DFT results

Cd₅HgS₃Te₃ (space group No. 8) (-0.8% (001) biaxial strain) was studied in r²SCAN, where its electron band mass equals 0.09 m_e.